BaSrMg2Si2 in P4mm, No. 99 by SCAN -> density of states within about 0.4 eV of the Fermi level 0.100 states/eV per atom